{"compound": "freestanding HfO₂ membrane with (100) faces and 6 cation layers, derived from the monoclinic P21/c polymorph", "system": "2 O replaced by NH on each surface per 27 Å² cell", "method": "r²SCAN+rVV10", "remark": "not checked against measurements", "layer-averaged bond length for cation layer 1 (layer 1 outermost, both faces averaged) [Å]": 2.111, "layer-averaged bond length for cation layer 2 (layer 1 outermost, both faces averaged) [Å]": 2.129, "layer-averaged bond length for cation layer 3 (layer 1 outermost, both faces averaged) [Å]": 2.127}
{"compound": "unsupported 4-cation-layer ZrO₂ (001) slab cleaved from the tetragonal P42/nmc phase", "system": "Miller indices referred to a 3.6 × 3.6 × 5.2 Å cell, 2 H₂O adsorbed per 26 Å² surface cell on each side", "method": "r²SCAN+rVV10", "remark": "not checked against measurements; the film left that phase as it relaxed, and what it became depends on the search", "layer-averaged bond length for cation layer 1 (layer 1 outermost, both faces averaged) [Å]": 2.197, "layer-averaged bond length for cation layer 2 (layer 1 outermost, both faces averaged) [Å]": 2.146}
{"compound": "isolated slab with 8 metal-atom layers built from bulk ferroelectric Pca21 Hf₀.₅Zr₀.₅O₂ in the (010) orientation", "system": "c-axis polarization, plane-by-plane Hf/Zr alternation, top and bottom each with 2 × (2 F in place of one O) per 27 Å² cell", "method": "r²SCAN+rVV10", "remark": "not checked against measurements", "layer-averaged bond length for cation layer 1 (layer 1 outermost, both faces averaged) [Å]": 2.103, "layer-averaged bond length for cation layer 2 (layer 1 outermost, both faces averaged) [Å]": 2.137, "layer-averaged bond length for cation layer 3 (layer 1 outermost, both faces averaged) [Å]": 2.135, "layer-averaged bond length for cation layer 4 (layer 1 outermost, both faces averaged) [Å]": 2.137}
{"compound": "isolated slab of 4 cation layers cleaved from bulk brookite TiO₂ parallel to (001)", "system": "clean slab, indexed to a 9.2 × 5.4 × 5.1 Å bulk cell", "method": "r²SCAN+rVV10", "remark": "not checked against measurements", "layer-averaged bond length for cation layer 1 (layer 1 outermost, both faces averaged) [Å]": 1.867, "layer-averaged bond length for cation layer 2 (layer 1 outermost, both faces averaged) [Å]": 1.937}
{"compound": "6-cation-layer α-Al₂O₃(112̄0) slab (corundum, R3̄c) in vacuum", "system": "Miller indices referred to a 4.8 × 4.8 × 13.0 Å cell, 4 H₂O adsorbed per 36 Å² surface cell on each side", "method": "r²SCAN+rVV10", "remark": "not checked against measurements; some molecules are loosely bound and turn easily; sensitive to the arrangement of H", "average bond distance in metal layer 1 counting from the face with the higher vacuum energy [Å]": 1.892, "average bond distance in metal layer 2 counting from the face with the higher vacuum energy [Å]": 1.899, "average bond distance in metal layer 3 counting from the face with the higher vacuum energy [Å]": 1.899, "average bond distance in metal layer 4 counting from the face with the higher vacuum energy [Å]": 1.899, "average bond distance in metal layer 5 counting from the face with the higher vacuum energy [Å]": 1.898, "average bond distance in metal layer 6 counting from the face with the higher vacuum energy [Å]": 1.892}